Computed values

compound  system  theory  remark  result
CH3CH2O on Rh(111) with 9.9 preadsorbed F atoms per nm²  periodic surface cell of 1.01 square nanometres  optB88-vdW//rev-vdW-DF2  the same calculation in rev-vdW-DF2 missed its lab check on clean surfaces  E_f [CH4(g)/H2O(g)/H2(g) reference] 0.98 eV; weakening of adsorption relative to the clean surface (positive if weaker) -0.12 eV
IrF adsorbed on the Ir(100) surface  -  r2SCAN+rVV10//rev-vdW-DF2  the same calculation in rev-vdW-DF2 missed its lab check  formation energy relative to Ir(s), HF(g) and H2(g) -0.25 eV